Computed values

In the lab, K2CdSnS4 (monoclinic) at ambient pressure shows a band gap of 2.2 eV.
Task: estimate the DFT (PBEsol) result for K2CdSnS4 [I-42m] (at 4.5 GPa).
Answer: calculated band gap 2.2 eV